With r²SCAN, we obtain for ordered Ge2.5Si0.5As2 (space group C2/m) an enthalpy of formation of -0.03 eV atom⁻¹.